First-principles data

tetragonal Ru6CoAg [P4/mmm], Cd-for-Ag substitution, 1 in 4 by mBEEF → density of states N(E) averaged over approximately E_F ± 0.4 eV 1.197 states/eV per atom
Sr3Ga4 [Immm] by PET-OMat-S (machine-learned potential) → isotropic shear modulus μ (Hill approximation) 18.59 GPa, isotropic Young's modulus in the Voigt–Reuss–Hill (VRH) scheme 46.49 GPa, Poisson's ratio from the Hill-averaged bulk and shear moduli 0.250, isotropic aggregate V_P 3.579 km/s, shear sound speed (polycrystalline) 2.066 km/s, elastic Debye temperature θ_D 221.0 K
MgAgCu2, (100) surface slab, about 10 Å thick ({110} on the underlying tetragonal axes), with Au for the outermost Ag by SOGGA → density of states N(E) averaged over approximately E_F ± 0.2 eV 0.388 states/eV per atom
Y6MnSn2, (10-10) surface slab, about 14 Å thick (on the ordered crystal's own axes) by PBEsol → work function 3.2 eV
BiGaO3 [Pmc21] by r2SCAN → directionally averaged hole effective mass (harmonic mean) 1.080 mₑ
Pt2AuZn3 [P4/mmm], (110) surface, 8.0 Å film by BEEF-vdW (remark: doubtful: it includes the strain energy of another functional's geometry) → γ_surf 1.2 J m⁻²
ZrAu2, (110) surface slab, about 10 Å thick, with Cd for the outermost Au by r2SCAN → work function 4.1 eV
tetragonal Rh3CoGa4 [P4/mmm] by PET-OMat-S (machine-learned potential) → E_f -0.6 eV per atom
monoclinic AuAsTe4 [C2/m], neutral native Au interstitial, 36-atom cell by PBEsol → density of states N(E) averaged over approximately E_F ± 0.4 eV 0.500 states/eV per atom
(100) tetragonal CeIrGe3 surface [I4mm], 8.7 Å film by r2SCAN → density of states N(E) averaged over approximately E_F ± 0.2 eV 1.642 states/eV per atom, spin polarization near E_F 76.47 %, highest spin moment of any atom 0.706 Bohr magnetons
monoclinic CuI2O6 [P2_1/m], neutral native Cu interstitial, 36-atom cell, from the pure elements by r2SCAN+D3(BJ) → E_form 0.9 eV
BaMgZn2Ga2 [P-3m1] by SevenNet-0 (machine-learned potential) (remark: without LO-TO splitting) → top zone-centre optical mode 148 1/cm
hexagonal La5ZnPb3 [P6_3/mcm] by PBEsol → compression modulus 51 GPa
monoclinic BaPtP2 [P2/m], neutral P vacancy, 32-atom cell, from the pure elements by PBEsol → E_form 2.3 eV
trigonal HfSTe [P3m1], two-dimensional (2D) nanosheet, 1 layer by optB86b-vdW → density of states N(E) averaged over approximately E_F ± 0.2 eV 0.219 states/eV per atom
trigonal TiSnTaSe6 [P3m1], Pb-for-Sn substitution, 1 in 4 by HSE06+D3(BJ) → density of states N(E) averaged over approximately E_F ± 0.4 eV 0.223 states/eV per atom